Q: What does r2SCAN meta-GGA give for the (110) surface of HfTiNbSi6 (Imm2) (4.6 Å film)?
A: The mean nearest-neighbour distance is 2.520 angstrom, the separation of the film's two opposite outermost atomic planes is 2.621 angstrom and the min. internuclear distance is 2.457 angstrom.

Q: What does HSE06 hybrid DFT give for Sc_{Al}× (next to 6 Al and 8 Sc) in Al3IrSc4 (Pmmm, No. 47) (32-atom cell, from the pure elements) (remark: doubtful: it includes the strain energy of another functional's geometry)?
A: The energy of formation is 1.55 eV.

Task: estimate the r2SCAN meta-GGA result for V_{Mo}× in Fe9Mo2Sc (R-3m, No. 166) (36-atom cell) (remark: doubtful: a reported test of magnetic order or of stability may not show what is said of it).
Answer: M_tot per cell 54.02 Bohr magnetons

Task: estimate the HISS result for a neutral Pt interstitial in LaPt3Cu2 (P6/mmm) (36-atom cell).
Answer: N(E) within ~0.4 eV of E_F 0.318 states/eV per atom